{"compound": "iron(II) fluoride (FeF2)", "space_group": "C2/m", "system": "(110) facet, slab thickness = 12.0 Å", "method": "HISS", "remark": "not the ground state; doubtful: this k-mesh is coarse for a metal", "electron affinity [eV]": 1.96}
{"compound": "NaCl-type americium phosphide", "method": "PBEsol+SOC", "net moment [μB per atom]": 2.80}
{"compound": "Au1 Cu1 Mg3 Pd1 Y3", "space_group": "P3", "system": "neutral Y vacancy (VY), 27-atom supercell, referenced to the pure elements", "method": "HSE", "remark": "doubtful: it includes the strain energy of another functional's geometry", "defect formation energy [eV]": 2.68}
{"compound": "BaSrGe3", "space_group": "C2/c", "system": "Sn substituting for Ge (site 2 of 3), 1 in 18", "method": "HSE", "substitution energy [eV]": -0.01}
{"compound": "In5 Pd1 Sc1", "space_group": "P4/mmm", "method": "HSE12", "density of states within about 0.4 eV of the Fermi level [states/eV per atom]": 0.309}
{"compound": "hexagonal pentaniobium trisilicide", "system": "Mn-for-Nb substitution (MnNb) (8-fold site), substituted fraction x = 1/20", "method": "GGA-PBEsol", "density of states within about 0.4 eV of the Fermi level [states/eV per atom]": 0.742, "spin polarisation near the Fermi level [%]": 2.19, "net spin moment of the cell [μB]": 0.935, "largest spin moment on one atom [μB]": 0.957}
{"compound": "Cd1 Ge1 O4 Zn1", "space_group": "Cm", "method": "r²SCAN", "lattice constant a [Å]": 17.03, "lattice constant b [Å]": 3.205, "lattice constant c [Å]": 6.077}
{"compound": "Ag1 Au1 Cr2 Pd4", "space_group": "I4/mmm", "method": "optB86b-vdW", "net moment [μB per atom]": 0.86}
{"compound": "Al1 Sn4", "system": "(001) film, ca. 13 Å thick, outermost tin exchanged for indium", "method": "GGA-PBEsol", "mean distance to the nearest neighbour [Å]": 2.838, "height between the outermost atoms [Å]": 11.71, "distance from a replaced site to the nearest atom of the rest of the film [Å]": 2.787}
{"compound": "Sn3Ge4Si5", "space_group": "Pm", "system": "As substituting for Ge (next to 2 Ge and 2 Si), 1 in 8", "method": "r²SCAN", "substitution energy [eV]": 0.41}
{"compound": "La2 P1 Pt2 Sb1", "space_group": "P3m1", "system": "(11-20) facet, slab thickness = 6.6 Å", "method": "GGA-PBEsol", "remark": "doubtful: the gap is so narrow that the bands may be crossed or inverted", "calculated band gap [eV]": 0.10}
{"compound": "Rh3NiGa2", "space_group": "P-3m1", "method": "GGA-PBEsol", "remark": "without LO-TO splitting", "top optical phonon [cm⁻¹]": 247}
{"compound": "La3 Pt2 Si4", "space_group": "C2/m", "system": "neutral La-on-Pt antisite defect (LaPt), 27-atom supercell", "method": "HSE", "density of states within about 0.4 eV of the Fermi level [states/eV per atom]": 0.427}
{"compound": "Co1 Mo4 Nb5", "space_group": "P4/mmm", "method": "GGA-PBEsol", "remark": "without LO-TO splitting", "top optical phonon [cm⁻¹]": 254}
{"compound": "Cd1 Hg4 S2 Se3", "space_group": "Imm2", "system": "(100) facet, slab thickness = 6.4 Å", "method": "GGA-PBEsol", "surface energy [J/m²]": 0.27}
{"compound": "Br1 Cl2 Li1 Mg1", "space_group": "P21/m", "system": "(001) facet, slab thickness = 9.0 Å", "method": "HISS+SOC", "calculated smallest direct gap [eV]": 6.352}
{"compound": "Ba1 Ge2 Mn2", "space_group": "I4/mmm", "system": "K-for-Ba substitution (KBa), substituted fraction x = 1/5", "method": "MACE-MPA-0 (machine-learned potential)", "substitution energy [eV]": 1.47}
{"compound": "As3 In4 N1", "space_group": "Amm2", "system": "S-for-As substitution (SAs) (site 1 of 2), substituted fraction x = 1/12", "method": "GGA-PBEsol", "density of states within about 0.4 eV of the Fermi level [states/eV per atom]": 0.145}
{"compound": "Mg3Y3Pt2Al", "space_group": "P-62m", "method": "PET-OMAD-S (machine-learned potential)", "lowest optical phonon at the zone centre (negative if imaginary) [cm⁻¹]": 77.48}
{"compound": "Mg1 Ni1 Sc2", "space_group": "P4/mmm", "system": "Pb-for-Mg substitution (PbMg), substituted fraction x = 1/8", "method": "AM05", "density of states within about 0.4 eV of the Fermi level [states/eV per atom]": 0.809}
{"compound": "Hf4 In1 Rh1", "space_group": "P4/mmm", "system": "(110) facet, slab thickness = 6.8 Å", "method": "r²SCAN", "mean distance to the nearest neighbour [Å]": 2.852, "distance between the film's outermost nuclei [Å]": 5.143, "shortest distance between two atoms [Å]": 2.697}
{"compound": "Mo5 Ta4", "space_group": "I4/mmm", "system": "(110) facet, slab thickness = 20.3 Å", "method": "r²SCAN", "work function [eV]": 4.70}
{"compound": "Ca2Pt4GaSi3", "space_group": "P-4m2", "method": "r²SCAN", "lattice constant a [Å]": 4.176, "lattice constant c [Å]": 10.12}
{"compound": "Co3 Cu1 Mn4 Zn8", "space_group": "Fmmm", "method": "GGA-PBEsol", "volume [Å³ per atom]": 12.3}